formula & space group & system & theory & density of electronic states g(E) within roughly 0.2 eV on either side of the Fermi level [states/eV per atom] \\
\hline
CdLi$_3$ (1 1 0) & No. 225 & 13.9 Å film & LDA & 0.468 \\
rock-salt scandium monosulfide (1 1 0) & No. 225 & 9.1 Å film & r²SCAN & 0.712 \\
Rh & - & (111) film, about 11 Å thick, with Pd for the outermost Rh & WC & 1.230 \\
GeSi$_3$Zr$_2$ (0 0 1) & No. 12 & 7.4 Å film & PBE & 0.366 \\